First-principles data

compound, space group, case, theory, remark, ΔE_f [eV per atom]
SrNi2P2 (strontium nickel phosphide), I4/mmm, -, GGA-PBEsol, -, -0.86
HfVS2Se2, C2/m, -, GGA-PBEsol, doubtful: it includes the strain energy of another functional's geometry, -1.12
ScNiC2 (scandium nickel carbide), P4/nmm, -, HSE, doubtful: it includes the strain energy of another functional's geometry, -0.34
AsP2S6, P-31m, -, r²SCAN+D3(BJ), -, -0.09
Al3In3Ga2P2As6, Cm, -, PET-MAD-S 1.6+D3(BJ) (machine-learned potential), -, -0.46
CsKSc2Te4, C2/m, -, BLYP, doubtful: it includes the strain energy of another functional's geometry, -1.37
Ba-Ir-Al compound BaIrAl4, Pmma, -, HSE, -, -0.64
MgCuP (magnesium copper phosphide), P4/nmm, -, GGA-PBEsol, -, -0.45
Sr-Rh-Ag compound Sr6Rh2Ag, P-31m, -, PET-OMat-S (machine-learned potential), -, -0.17
W2N3, P63/mmc, -, rVV10, -, -0.14
CsKSiF2Br2Cl2, F222, -, r²SCAN, -, -2.19
Ag-In-Sn compound Ag12InSn2, I4/m, -, PET-OMat-S (machine-learned potential), -, -0.03
Hf-Zr-Ga compound HfZr2Ga2, P4/mbm, -, r²SCAN+rVV10, -, -0.61
Ru-Co-Rh-Al compound Ru3CoRh2Al6, Cmmm, -, GGA-PBEsol, doubtful: it relaxed to a cell whose proportions differ from the given one's by over 8%, -0.79
SrScCuSeTe2, Cmcm, -, GGA-PBEsol, -, -1.24
Hf4N5, I4/m, -, r²SCAN, -, -1.97
Pb3S2Br2, C2/m, -, MS-PBEl, doubtful: it includes the strain energy of another functional's geometry, -0.65
Hf4AuS8 (hafnium gold sulfide), F-43m, -, GGA-PBEsol, -, -1.41
HfV2WN2 (hafnium vanadium tungsten nitride), P4mm, -, MACE-MPA-0 (machine-learned potential), -, -0.83
ordered La2Te2.75S0.25, C2, -, PET-OMat-S+D3(BJ) (machine-learned potential), -, -1.54
Co6Al5Ga3, Pm, -, N12, doubtful: it includes the strain energy of another functional's geometry, -0.52
ordered YP0.75Sb0.25, Cmmm, -, HSE, doubtful: it includes the strain energy of another functional's geometry, -1.69
In2Al3P4Sb, R3m, -, PET-MAD-S 1.6 (machine-learned potential), -, -0.44
ZrNbMo2Cr4C4, I4mm, -, OFR2, doubtful: it includes the strain energy of another functional's geometry, -0.23
Sc-Zr-Pd compound Sc4ZrPd5, P4/mmm, -, HSE, doubtful: it includes the strain energy of another functional's geometry, -0.97
Mn2Ag2AlS6 (manganese silver aluminum sulfide), C2/m, -, MACE-MPA-0 (machine-learned potential), -, -0.57
pyrite-type PdN2, -, -, mBEEF, doubtful: it includes the strain energy of another functional's geometry, 0.47
CaPtAuAl2, P4/nmm, -, GGA-PBEsol, -, -0.83
Rh-Ni compound Rh4Ni, I4/m, -, SevenNet-l3i5 (machine-learned potential), -, 0.06
BiSbTe3, Pmn21, "ultrathin sheet, 1 monolayer", TM, doubtful: it includes the strain energy of another functional's geometry, -0.10
Sr-Ag-Ga compound SrAg3Ga2, C2/m, -, r²SCAN, -, -0.24
Ba-Sr-La-Mg compound BaSrLa8Mg2, I4/mmm, -, SOGGA, doubtful: it includes the strain energy of another functional's geometry, 0.05